First-principles data

ordered In0.5Al0.5N (P3m1, #156), -1.5% biaxial strain in the (0001) plane by DFT (LDA) -> εzz (z normal to the (0001) plane) 0.868 %
HfZrCN (R3m, #160), -2.25% biaxial strain in the (0001) plane by DFT-PBEsol -> εzz (z normal to the (0001) plane) 1.435 %
HgZnSSe (P3m1, #156), -0.8% biaxial strain in the (0001) plane by DFT-PBEsol -> εzz (z normal to the (0001) plane) 0.591 %
bismuth bromide (P6_322, #182), -1.5% biaxial strain in the (0001) plane by r2SCAN+D3(BJ) -> εzz (z normal to the (0001) plane) 1.653 %
Mo7CrN8 (P3m1, #156), +1.2% biaxial strain in the (0001) plane by DFT-PBEsol -> εzz (z normal to the (0001) plane) -0.760 %
InGaSSe (P3m1, #156), +1.5% biaxial strain in the (0001) plane by PBE+D3(BJ) -> εzz (z normal to the (0001) plane) -1.101 %
ordered Sn0.3Ge0.6Si0.1 (R3m, #160), -1% biaxial strain in the (0001) plane by DFT-PBEsol -> εzz (z normal to the (0001) plane) 0.478 %
titanium disulfide (P-3m1, #164), +2.4% biaxial strain in the (0001) plane by PBE+D3(BJ) -> εzz (z normal to the (0001) plane) -0.948 %
β-germanium nitride (P6_3/m, #176), -1% biaxial strain in the (0001) plane by DFT-PBE -> εzz (z normal to the (0001) plane) 0.495 %
TaNbW2S4Se4 (P-6m2, #187), -0.8% biaxial strain in the (0001) plane by PBE+D3(BJ) -> εzz (z normal to the (0001) plane) 0.157 %
C14 TiMn2, -1% biaxial strain in the (0001) plane by DFT-PBE -> εzz (z normal to the (0001) plane) 0.966 %
w-boron nitride (P6_3mc, #186), -1.5% biaxial strain in the (0001) plane by DFT-PBEsol -> εzz (z normal to the (0001) plane) 0.171 %
Mn4O3S3 (R32, #155), +1.5% biaxial strain in the (0001) plane by DFT-PBE -> εzz (z normal to the (0001) plane) -1.086 %
ordered In0.5Ga0.5P (P3m1, #156), -0.8% biaxial strain in the (0001) plane by DFT-PBEsol -> εzz (z normal to the (0001) plane) 0.376 %
beta-Si3N4 (P63/m), +1.6% biaxial strain in the (0001) plane by DFT-PBEsol -> εzz (z normal to the (0001) plane) -0.617 %
Cr4ZnSiC2 (P-6m2, #187), +0.8% biaxial strain in the (0001) plane by DFT-PBEsol -> εzz (z normal to the (0001) plane) -0.643 %